Computed values

The etch step (*Ge)(*Si)Ge(OH)2 + H2O(g) → (*Si)Ge(OH)3 + *GeH (H2O breaking the Ge-Ge back bond; once the site has reacted with 1 H2O) on dimerized Si₀.₅Ge₀.₅(100)-(2×1) with all dimer atoms singly capped by hydrogen (Ge centre, initial d(Ge–O) = 1.79, 1.80 Å, d(Ge–Si) = 2.40 Å, d(Ge–Ge) = 2.44 Å, breaking the bond initially 2.44 Å long, 1.22 nm² cell) was studied in transition-state theory on HSE06-D3(BJ)//r²SCAN+rVV10 (remark: r2SCAN+rVV10 missed its lab check on barriers; one random arrangement of the alloy), where its decadic logarithm of the barrier-crossing frequency per vacant site in s⁻¹ from the gas at 1 Torr and 25 °C equals -18.6, its decadic logarithm of the barrier-crossing frequency per vacant site in s⁻¹ from the gas at 1 Torr and 250 °C equals -9.7, its decadic logarithm of the barrier-crossing frequency per vacant site in s⁻¹ from the gas at 1 Torr and 600 °C equals -4.8, its base-10 logarithm of the first-order rate constant in s⁻¹ for reaction of the adsorbed reactant at 25 °C equals -15.0, its base-10 logarithm of the first-order rate constant in s⁻¹ for reaction of the adsorbed reactant at 250 °C equals -3.2 and its base-10 logarithm of the first-order rate constant in s⁻¹ for reaction of the adsorbed reactant at 600 °C equals 3.1.

Within DD-PBE0 on HSE06 geometries, a pair made of a H interstitial defect and Hf substituting for Al (Hᵢ–Hf_{Al}) in AlN (charge +1, spin 1/2, about Cs symmetry, nucleus: N with 3 Al at 1.90 to 1.92 Å and 1 Hf at 2.06 Å, 2.19 Å from the atom with the most spin) (remark: this charge is never the stable one) is found to have an isotropic hyperfine parameter A_iso of ¹⁴N of 6.58 MHz, a ¹⁴N anisotropic hyperfine constant b (A∥ = a + 2b) of 3.05 MHz, a quadrupolar coupling constant CQ for nitrogen-14 of -0.79 MHz and a Voronoi spin population of the atom of 0.052 electrons.

the reaction MoH2Cp2(g) + 2 SiH4(g) → MoSi2(s) + 10/3 CH3CCH(g) + 10/3 H2(g) was studied in r²SCAN+rVV10//rev-vdW-DF2 (remark: this method missed its lab check, putting depositions too far uphill), where its reaction energy (electronic) equals 2.68 eV, its free energy of reaction, ΔGr, at 200 °C and a partial pressure of 1 bar for each gas equals -0.12 eV, its free energy of reaction, ΔGr, at 300 °C and a partial pressure of 1 bar for each gas equals -0.69 eV and its free energy of reaction, ΔGr, at 400 °C and a partial pressure of 1 bar for each gas equals -1.27 eV.

Within r²SCAN, an O-vacancy–2F complex near the interface of a SiO₂ overlayer on GaN(11̄00) (0.7 Å into the a-SiO₂ from interface 1) (remark: one site in one model; not checked against measurements) is found to have an energy change upon passivation, with atoms supplied by or released as F₂ molecules and the Fermi energy at the center of the GaN bandgap (negative when exothermic) of -8.02 eV and a passivation reaction energy (negative if exothermic) from 2 HF, releasing H2 (Fermi level at mid-gap of GaN) of -2.39 eV.

Within rev-vdW-DF2, a lone Sn adatom on pristine Si(100) (asymmetric dimers, p(2×2) periodicity) (remark: the same calculation in r2SCAN+rVV10 missed its lab check on metal adatoms) is found to have an adsorption energy referenced to the isolated gas-phase atom (negative if bound) of -3.315 eV.

Within B3LYP-D4/C-PCM, the reaction intermediate of HF attack, with H₃O⁺, on the Ga-N bond of the GaN model cluster GaCl₂(H₂O)-NHGa(OH)₂(H₂O) in water (3 further explicit waters, etchant at 1 mol/L, its parts already together, a path on which the metal first binds the new group; at this point: with the bond whole and a new group other than water on the metal) is found to have a d(Ga–N) for the bond to the leaving group of 1.953 angstrom, a length of the new Ga-F bond of 1.853 angstrom and a bond angle between the newly attached and departing groups of 104 degrees.

Within r²SCAN on r²SCAN+rVV10 geometries, a C atom (bonded to 3 C and Hf; one of 2 alike) of intact adsorbed Hf(MeCp)2Me(OMe) on hydroxylated monoclinic ZrO₂ (1̄11) facet with 4.5 μ-OH groups per nm² (coverage = 0.75/nm2) is found to have a Bader charge on C in the ground state of -0.06 e, a Bader charge on core-ionised C, counting the hole's positive charge of -1.25 e, an extra electrons in the adsorbate's Bader volumes with the core hole relative to the ground state (overestimate of charge transfer) of 0.12 and a highest minus lowest initial-state C 1s core-level shift (CLS) among like atoms of 0.14 eV.

Within RPBE on rescaled r²SCAN geometries, a free-standing 0.2 nm thick (010) film of Ru₂Si (space group Pnma, no. 62) (1 atom thick, at 300 K, current in the [001] direction) (remark: not checked against measurements) is found to have a ballistic electrical conductance per unit width with a rigid -0.2 eV shift of the Fermi level of 2.49 G₀/nm, a ballistic electrical conductance per unit width with a rigid -0.1 eV shift of the Fermi level of 1.83 G₀/nm, a ballistic electrical conductance per unit width with a rigid +0.1 eV shift of the Fermi level of 0.803 G₀/nm and a ballistic electrical conductance per unit width with a rigid +0.2 eV shift of the Fermi level of 1.13 G₀/nm.

Within r²SCAN+rVV10, a C atom (in C4F5; bonded to 2 C and F) of reacted hexafluorobutadiene (split into C4F5 (on O) and F (on Hf)) on amino-functionalized (001) facet of monoclinic-phase HfO₂, carrying 3.8 NH₂ bridges and 3.8 OH bridges per nm² (coverage = 0.95/nm2) (remark: the surface is metastable, as it has a lower form; other products may be lower) is found to have a length of the shortest carbon–carbon bond of 1.33 angstrom, an upper end of the C–C bond-length range of 1.46 angstrom, an internuclear distance of the carbon-fluorine bond of 1.36 angstrom and a vertical distance above the highest heavy atom of the adsorbate-free surface of 2.5 angstrom.

Os substituting for Al (Os_{Al}) in α-Al₂O₃ (lowest formation energy configuration for each q) was studied in r²SCAN (remark: not checked against measurements), where its (+1/0) charge transition level above the VBM equals 2.84 eV, its pressure derivative of the (+1/0) level position above the valence-band maximum equals 1 meV/GPa and its pressure derivative of the (+1/0) level depth below the conduction-band minimum equals 48 meV/GPa.

Within r²SCAN+rVV10//rev-vdW-DF2, AlH(CH3)2 adsorbed on Al/Ni-terminated NiAl(110) precovered with 1.2 iPr-amd per nm² (1.64 nm² cell, iPr-amd: N,N'-diisopropylacetamidinate) (remark: the same calculation in rev-vdW-DF2 missed its lab check on clean surfaces) is found to have an Ead (negative = bound) of -1.98 eV.

a short-circuited TiN(111)/Hf₀.₅Zr₀.₅O₂(001)/TiN(111) capacitor with a polar Pca2_1 film and Ti-terminated electrodes (8 cation planes thick, ordered alloy, rock-salt TiN strained to fit the film, abrupt single-domain model, polarization counted from cubic fluorite, with Ti in place of all the outermost cations at its top interface, polarized away from the top interface) was studied in r²SCAN+rVV10 (remark: the same calculation in HSE06 missed its lab check; the film became distorted at an interface), where its electron barrier height for polarization directed toward the interface equals 0.43 eV.

Within RPBE//r²SCAN+rVV10, the etch step (*O)3Si(NH2) + HCl(g) → (*O)3SiCl + NH3(g) (HCl replacing NH2) on α-cristobalite SiO₂(101) surface with 4.9 NH₂ groups per nm² (cell area 1.63 nm²) (remark: not checked against measurements; the surface is metastable, as it has a lower form) is found to have an E(separated products) − E(separated reactants) of -0.27 eV, a ΔE_rxn (separated reactants → separated products, best site found) of -0.33 eV, a reaction energy from separated reactants to adsorbed products of -0.26 eV and a desorption energy E_des of the volatile product of -0.01 eV.

Within r²SCAN on HSE06 geometries, C on O's site next to C on O's site in β-Ga2O3 (space group C2/m) (charge +1, spin 1/2, on the O site with 3 Ga at a mean 1.91 Å and the O site with 3 Ga at a mean 1.91 Å, about Ci symmetry, nucleus: O with 4 Ga at 1.87 to 2.05 Å, 2.8 Å from the atom with the most spin, mean of 2 alike) is found to have a ¹⁷O CQ of -1.70 MHz and a Voronoi spin population of the atom of 0.032 electrons.

an adsorbed H monomer on ML 1T-HfSe₂ was studied in HSE06//r²SCAN+rVV10 (remark: the same calculation in r2SCAN+rVV10 missed its lab check on barriers; the program warned about an electronic state; may depend on the cell and k-mesh), where its lowest-barrier direction's hop activation energy equals 0.284 eV.

the first transition state in the aqueous cleavage of the Si-O bond of Si(OH)F2-OSi(OH)3 (a cluster model of SiO2) by HF with H3PO4 (3 further explicit waters, etchant at 1 mol/L, its parts already together, associative path; at this point: Si-F forms and H transfer) was studied in ωB97M-V/SMD//B3LYP-D4, where its Si–O(leaving group) Wiberg bond index equals 0.73, its IAO-derived charge of the silicon center equals 2.03 e, its leaving O atom charge (IAO) equals -1.02 e and its Wiberg index for the partially formed Si-F bond equals 0.21.